SrMg2In9 (P4/mmm), Au substituting for Mg, 1 in 8
functional: PBEsol
density of states N(E) averaged over approximately EF ± 0.4 eV: 0.423 states/eV per atom

fluorite-type nickel disilicide, rhenium substitutional on nickel, 1 of 8 replaced
functional: PBEsol
density of states N(E) averaged over approximately EF ± 0.4 eV: 0.284 states/eV per atom

Hf10In3Sb3 (P-62m, no. 189), gallium substitutional on indium, 1 of 6 replaced
functional: optB88-vdW
remark: doubtful: it includes the strain energy of another functional's geometry
ΔE_sub: -0.9 eV

ordered AlP0.4Sb0.6 (Imm2, no. 44), neutral antimony vacancy (site 2 of 2), 30 atoms per supercell
functional: r2SCAN
M_tot per cell: 1 μB
maximum atom-resolved spin moment: 0.126 μB

ordered Mg0.5Zn0.5Pd (I4/mmm, no. 139)
functional: HSE06
density of states N(E) averaged over approximately EF ± 0.4 eV: 0.214 states/eV per atom

Pt3S2Se2Te2 (P3m1, no. 156), neutral sulfur vacancy (site 1 of 2), 36 atoms per supercell
functional: MGGAC
density of states N(E) averaged over approximately EF ± 0.4 eV: 0.283 states/eV per atom

magnesium sulphide (MgS) (P42/mnm, no. 136), (100) surface, film thickness 10.2 Å
functional: r2SCAN
computed band-gap energy: 4.2 eV

ZrBi(001) surface (P4/nmm, no. 129), film thickness 12.6 Å
functional: PET-OMAD-S (machine-learned potential)
surface energy σ: 0.3 J/m2